DFT results

hybrid DFT (HSE06) predicts that a substitutional copper impurity at the boron site in c-BN (charge state 0, spin S = 1, roughly C2v local symmetry) has a summed spin population Σρ(B) of 0.01 electrons, a summed spin population Σρ(Cu) of 0.81 electrons and a summed spin population Σρ(N) of 1.19 electrons.